Calculated properties

tetragonal Sr$_{2}$Au [I4/mmm] by r2SCAN => calculated electronic band gap 0.00 eV
orthorhombic HgZn$_{3}$SeS$_{3}$ [Pmm2] by HSE06 => highest Γ-point phonon frequency of the simulation cell 319.9 cm-1